Calculated properties

Calculations on Ca2NiCu3 in P63/mmc, #194 with DFT-r2SCAN yield a maximum ρλ over the transport axes of 15.5 ×10⁻¹⁶ Ω m².
Calculations on Ag3InGa3 in P63/mmc, #194 with DFT-r2SCAN yield a maximum ρλ over the transport axes of 13.2 ×10⁻¹⁶ Ω m².
Calculations on PdZnAl4 in I41/amd, #141 with DFT-r2SCAN yield a maximum ρλ over the transport axes of 11.9 ×10⁻¹⁶ Ω m².
Calculations on Zr3Pd2In3 in P-62m with DFT-r2SCAN yield a maximum ρλ over the transport axes of 31.9 ×10⁻¹⁶ Ω m².
With DFT-r2SCAN, we obtain for Sr2ReO3N in Cmcm, #63 a maximum ρλ over the transport axes of 224 ×10⁻¹⁶ Ω m² and a degree of transport spin polarisation of -21 %.
With DFT-r2SCAN, we obtain for Ca3Al2Ge3 in Pnma, #62 a maximum ρλ over the transport axes of 819 ×10⁻¹⁶ Ω m².
Calculations on La3Ni3Cu in Cmcm, #63 with DFT-r2SCAN yield a maximum ρλ over the transport axes of 24.6 ×10⁻¹⁶ Ω m².
Calculations on Ca2ScPd4Ga3 in P-4m2, #115 with DFT-r2SCAN yield a maximum ρλ over the transport axes of 44.2 ×10⁻¹⁶ Ω m².